First-principles data

We ran rev-vdW-DF2 on the band of the N-H stretch of hydrogen-bonded NH bonded to Mo and Si (one mode per cell) at the reacting site after the step N-H* + Mo(NtBu)2(NMe2)2 → N-Mo(NtBu)2(NMe2)* + HNMe2 on β-phase Si3N4 (0001) surface with areal densities of 6.0 NH2/nm² and 6.0 NH/nm² (cell area 1.5 nm²) (remark: not checked against measurements; the product may have lower forms) and found that its out-of-plane IR intensity per cell is 74 km/mol.